| Compound | Symmetry | Theory | Remark | Highest optical phonon frequency at Γ [1/cm] |
|---|---|---|---|---|
| LuInB2O6 | R-3 | PET-OMAD-S (machine-learned potential) | without LO-TO splitting | 1192 |